Computed values

According to r2SCAN on r2SCAN+rVV10 geometries, intact adsorbed CO2 on ZrO2(-111) (monoclinic, clean surface) (coverage 0.75 per nm²) has an adsorbate-induced vacuum level shift relative to the adsorbate-free surface of 0.38 eV.